First-principles data

1. orthorhombic Ru2CoPtAl4 [Cmmm], neutral V_Ru defect, 32-atom cell, from the pure elements: PBEsol ΔE_f 2.0 eV
2. orthorhombic WMoRuNi [Pmm2]: r2SCAN electronic density of states near the Fermi level (within about 0.4 eV) 0.932 states/eV per atom